Computed values

LaNiSn2 (No. 63)
functional: r²SCAN
mass density: 7.67 g/cm³
energy above the lowest-energy combination of other phases: -24 meV/atom
cohesive energy of the solid: 4.47 eV atom⁻¹
electronic density of states at the Fermi level N(EF): 0.47 per eV per atom

Pt8AlGe7 (Pm)
functional: OFR2
mass density: 13.52 g/cm³
electronic density of states at the Fermi level N(EF): 0.25 per eV per atom

Cu3S2 (No. 166)
functional: GGA-PBEsol
mass density: 4.60 g/cm³
energy above the lowest-energy combination of other phases: 63 meV/atom
electronic density of states at the Fermi level N(EF): 0.32 per eV per atom

Pt3Ag2B (No. 63)
functional: r2SCAN+D4
mass density: 15.58 g/cm³
energy above the lowest-energy combination of other phases: 58 meV/atom
electronic density of states at the Fermi level N(EF): 0.31 per eV per atom

MgPt3 (Pm-3m)
functional: revTPSS
mass density: 16.92 g/cm³
electronic density of states at the Fermi level N(EF): 0.91 per eV per atom

Lu2MgNiO6 (P21/c)
functional: r2SCAN+U
mass density: 8.49 g/cm³
energy above the lowest-energy combination of other phases: 22 meV/atom

GaAlAs2 (Pca21)
functional: r2SCAN+rVV10
mass density: 4.53 g/cm³
energy above the lowest-energy combination of other phases: 8 meV/atom
cohesive energy of the solid: 3.74 eV atom⁻¹

RbMnZnAs2 (No. 66)
functional: r²SCAN
mass density: 4.78 g/cm³
energy above the lowest-energy combination of other phases: 17 meV/atom
cohesive energy of the solid: 2.77 eV atom⁻¹
electronic density of states at the Fermi level N(EF): 0.17 per eV per atom

TiMoAl2 (No. 123)
functional: r²SCAN
mass density: 5.34 g/cm³
cohesive energy of the solid: 4.72 eV atom⁻¹
electronic density of states at the Fermi level N(EF): 0.556 per eV per atom

NH4RbAg2Cd2I8 (No. 16)
functional: r2SCAN+rVV10
mass density: 4.72 g/cm³
cohesive energy of the solid: 2.63 eV atom⁻¹

GaAl12 (No. 166)
functional: r²SCAN
mass density: 3.14 g/cm³
energy above the lowest-energy combination of other phases: 15 meV/atom
cohesive energy of the solid: 3.52 eV atom⁻¹
electronic density of states at the Fermi level N(EF): 0.36 per eV per atom

Ti7S8 (Amm2)
functional: GGA-PBEsol
mass density: 4.43 g/cm³
energy above the lowest-energy combination of other phases: 84 meV/atom
electronic density of states at the Fermi level N(EF): 0.27 per eV per atom

CaSi7N10 (No. 7)
functional: r²SCAN
mass density: 2.94 g/cm³
energy above the lowest-energy combination of other phases: 54 meV/atom
cohesive energy of the solid: 5.87 eV atom⁻¹

Cu2InGaSe4 (No. 31)
functional: r²SCAN
mass density: 5.63 g/cm³
energy above the lowest-energy combination of other phases: 10 meV/atom
cohesive energy of the solid: 3.45 eV atom⁻¹

NaLiBi2Se4 (R3m)
functional: r2SCAN+rVV10
mass density: 6.00 g/cm³
energy above the lowest-energy combination of other phases: 26 meV/atom
cohesive energy of the solid: 3.15 eV atom⁻¹

vacancy-ordered double perovskite cesium platinum iodide
functional: r²SCAN
mass density: 5.25 g/cm³
energy above the lowest-energy combination of other phases: -77 meV/atom
cohesive energy of the solid: 2.59 eV atom⁻¹